MnBi<sub>2</sub>O<sub>6</sub> (space group P-31m, No. 162)
functional: HSE06
remark: not the ground state
theoretical band gap: 0.0 eV

hexagonal barium platinum oxide (BaPtO3) (space group P63/mmc, #194)
functional: HSE06
remark: doubtful
theoretical band gap: 3.6 eV

SrAl<sub>2</sub>S<sub>4</sub> (space group I422, No. 97)
functional: HSE06
theoretical band gap: 5.0 eV

Ca<sub>2</sub>PbCl<sub>6</sub> (space group P-31m, No. 162), -0.75% equibiaxial strain in (0001)
functional: HSE06+D3
theoretical band gap: 5.1 eV

Zr<sub>5</sub>SSe<sub>9</sub> (space group P3m1, No. 156), -1% equibiaxial strain in (0001)
functional: TASK
theoretical band gap: 0.9 eV

C7H8N4Te (space group P21), -3% biaxial strain in the (010) plane
functional: HISS
theoretical band gap: 2.6 eV

Mo<sub>7</sub>Ru (space group Im-3m, No. 229)
functional: LDA
theoretical band gap: 0.0 eV

In3LaAs2 (space group P-3m1), on the lattice of Li3LaAs2
functional: LDA
theoretical band gap: 0.0 eV